First-principles data

Ca2Ag7Al12 (space group P-6) | DFT (r2SCAN) | shortest Ag–Al bond length 2.60 angstrom | shortest Ca–Ag bond length 3.18 angstrom